{"compound": "amorphous InGaZnO4 of low density (5.24 g/cm³)", "system": "O atom (bonded to 1 In and 2 Ga; 2.41 Å from the defect) at an O vacancy (charge 0; the missing O was bonded to 2 In, 1 Ga and 1 Zn; nearest metals Ga at 1.6 Å, Zn at 1.7 Å, In at 2.5 Å, In at 3.2 Å and Ga at 3.8 Å)", "method": "r2SCAN", "remark": "such values missed their lab check; a learned potential made the glass", "¹⁷O quadrupolar coupling constant C_Q [MHz]": 3.81, "electric field gradient asymmetry parameter": 0.57}
{"compound": "amorphous indium gallium oxide with an atomic In:Ga ratio of 2:1", "system": "O atom (bonded to 2 In and 1 Ga; 3.93 Å from the defect) at interstitial H (charge +1; as a hydroxyl; nearest metals In at 2.6 Å, In at 2.6 Å, In at 2.9 Å, In at 3.2 Å and Ga at 3.4 Å)", "method": "r2SCAN", "remark": "such values missed their lab check; a learned potential made the glass", "¹⁷O quadrupolar coupling constant C_Q [MHz]": 3.51, "electric field gradient asymmetry parameter": 0.47}